DFT results

1. Bi3SbSeTe5 (Pm), +1% biaxial strain in the (001) plane, other dimensions held: GFN1-xTB (tight binding) E_strain 1.802 meV/atom, average of the two in-plane principal stresses (tension taken as positive) 0.953 GPa
2. In6PAs5 (C222), +3% biaxial strain in the (100) plane, other dimensions held: GFN1-xTB (tight binding) E_strain 16.85 meV/atom, average of the two in-plane principal stresses (tension taken as positive) 3.014 GPa